crystal; space group; case; functional; remark; result; lab value
hexagonal Pd₂Ge; P6₃/mmc, no. 194; -; LDA; -; density of states within about 0.2 eV of the Fermi energy 0.566 states/eV per atom; -
tetragonal SrPbRu₂O₆; I-42m, no. 121; -; GGA-PBE; -; "density of states within about 0.2 eV of the Fermi energy 0.490 states/eV per atom; spin polarisation of the electronic states near the Fermi level -33.01 %; largest local spin magnetic moment μ_spin 1.230 μ_B"; -
CdMgTe2; P-6m2; -; rev-vdW-DF2; -; density of states within about 0.2 eV of the Fermi energy 0.640 states/eV per atom; -
orthorhombic AuSbSSe; Amm2, no. 38; under an applied pressure of 0.5 GPa; PW91; -; "density of states within about 0.2 eV of the Fermi energy 0.238 states/eV per atom; ⟨vF⟩ 8.074 10⁵ m/s"; -
orthorhombic BaCd₂S₃; Cmmm, no. 65; under an applied pressure of 2 GPa; LDA; -; density of states within about 0.2 eV of the Fermi energy 0.146 states/eV per atom; -
trigonal Ag₇In₃; P3m1, no. 156; -; LAK; -; density of states within about 0.2 eV of the Fermi energy 0.327 states/eV per atom; -
hexagonal manganese(II) telluride (MnTe); P6₃/mmc, no. 194; (0001) in-plane biaxial strain of +1.2%; r²SCAN; -; "density of states within about 0.2 eV of the Fermi energy 0.881 states/eV per atom; ⟨vF⟩ 3.288 10⁵ m/s; spin polarisation of the electronic states near the Fermi level -40.53 %; largest local spin magnetic moment μ_spin 3.200 μ_B"; unstrained MnTe (NiAs type, P63/mmc): ordered moment = 5 μB (for Mn)
rhombohedral Co₂PF; R-3m, no. 166; -; GGA-PBE; -; "density of states within about 0.2 eV of the Fermi energy 0.703 states/eV per atom; ⟨vF⟩ 2.676 10⁵ m/s"; -
rhombohedral CuAuO₂; R-3m, no. 166; -; RPBE; -; "density of states within about 0.2 eV of the Fermi energy 0.484 states/eV per atom; ⟨vF⟩ 3.286 10⁵ m/s"; -
HfTi3N4; Cmmm; -; r²SCAN; -; density of states within about 0.2 eV of the Fermi energy 0.416 states/eV per atom; -
MnNi2O3; P-3m1; -; LDA; -; "density of states within about 0.2 eV of the Fermi energy 0.935 states/eV per atom; spin polarisation of the electronic states near the Fermi level -22.94 %; largest local spin magnetic moment μ_spin 3.930 μ_B"; -
CoNiSi2; Pmn21; -1.5% biaxial strain in the (100) plane; GGA-PBEsol; -; density of states within about 0.2 eV of the Fermi energy 0.336 states/eV per atom; -
Hf3Nb2N5; R-3m; -; LDA; -; density of states within about 0.2 eV of the Fermi energy 0.349 states/eV per atom; -
Pd4SiGe3; Pm; at 10 GPa; LDA; -; density of states within about 0.2 eV of the Fermi energy 0.230 states/eV per atom; -
orthorhombic PdNiS₂; Pmm2, no. 25; -; r²SCAN; doubtful; density of states within about 0.2 eV of the Fermi energy 0.147 states/eV per atom; -
rhombohedral Ru₂Cu₃; R-3m, no. 166; (0001) in-plane biaxial strain of -1%; GGA-PBE; -; density of states within about 0.2 eV of the Fermi energy 0.764 states/eV per atom; -
trigonal HfMoCN; P3m1, no. 156; (0001) in-plane biaxial strain of -2.4%; GGA-PBEsol; -; "density of states within about 0.2 eV of the Fermi energy 0.640 states/eV per atom; ⟨vF⟩ 3.374 10⁵ m/s; elastic strain energy 15.75 meV atom⁻¹; average in-plane stress (tensile positive) -9.980 GPa"; -
trigonal Al₂Cu; P-3m1, no. 164; +1% uniaxial deformation along [1-100]; revPBE; -; "density of states within about 0.2 eV of the Fermi energy 0.249 states/eV per atom; ⟨vF⟩ 10.33 10⁵ m/s; elastic strain energy 0.480 meV atom⁻¹; uniaxial stress (+ tensile, − compressive) 1.177 GPa"; -
tetragonal Fe₂Co₃Ni₃; P-4m2, no. 115; -; LAK; -; "density of states within about 0.2 eV of the Fermi energy 0.582 states/eV per atom; spin polarisation of the electronic states near the Fermi level -56.42 %; largest local spin magnetic moment μ_spin 3.046 μ_B"; -
monoclinic VPtTe₄; P2/m, no. 10; under an applied pressure of 4 GPa; rev-vdW-DF2; -; "density of states within about 0.2 eV of the Fermi energy 0.562 states/eV per atom; spin polarisation of the electronic states near the Fermi level 41.44 %; largest local spin magnetic moment μ_spin 1.495 μ_B"; -
monoclinic SnSi₄C₂Ge₃; Cm, no. 8; +2% uniaxial deformation along [001]; WC; -; density of states within about 0.2 eV of the Fermi energy 0.130 states/eV per atom; -
cubic Ni₂MnGa; Fm-3m, no. 225; -; GGA-PBEsol; -; "density of states within about 0.2 eV of the Fermi energy 0.672 states/eV per atom; ⟨vF⟩ 4.261 10⁵ m/s; spin polarisation of the electronic states near the Fermi level -32.25 %; largest local spin magnetic moment μ_spin 3.297 μ_B"; ordered moment = 3.86 μB (L2_1, for Mn)
orthorhombic strontium monosilicide (SrSi); Cmcm, no. 63; at the lattice parameters of CaSi; GGA-PBE; -; "density of states within about 0.2 eV of the Fermi energy 0.343 states/eV per atom; ⟨vF⟩ 3.608 10⁵ m/s"; -
InLiO; P4/mmm; -0.8% biaxial strain in the (110) plane; GGA-PBE; -; density of states within about 0.2 eV of the Fermi energy 0.139 states/eV per atom; -